First-principles data

Within DFT-r2SCAN, tetragonal RaPd2Bi2 (space group No. 129) is found to have a volume of 27.4 Å³ per atom.
tetragonal SrNi2P2 (space group No. 123) was studied in DFT-r2SCAN, where its volume equals 16.7 Å³ per atom.